amorphous InGaZnO4 cooled from the melt at 270 K/ps, O atom (bonded to 1 In, 1 Ga and 1 Zn; 3.77 Å from the defect) at an O vacancy holding one H (charge -1; as H on metal; the missing O was bonded to 2 In and 1 Zn; nearest metals In at 1.9 Å, In at 2.0 Å, In at 2.6 Å, Ga at 3.2 Å and Ga at 3.3 Å); DFT-r2SCAN (remark: such values missed their lab check; a learned potential made the glass; metals trap two of the electrons, and in HSE06 such forms are almost never as stable as charge +1; includes a lasting rearrangement of the glass); quadrupole coupling C_Q of ¹⁷O 4.98 MHz; field-gradient asymmetry η 0.09
α-quartz SiO2 (space group P3221, #154), Ge atom occupying a Si lattice site adjacent to a C atom occupying a Si lattice site, charge +1, spin 1/2, about C1 symmetry, nucleus: O with 2 Si at 1.60 to 1.62 Å, 2.57 Å from the atom with the most spin; DD-PBE0 on HSE06 geometries; isotropic ¹⁷O hyperfine coupling a -4.70 MHz; axial ¹⁷O hyperfine coupling b (A∥ = a + 2b) -7.52 MHz; quadrupole coupling eQVzz/h of ¹⁷O -5.50 MHz; net spin on the atom (in its Voronoi cell) 0.036 electrons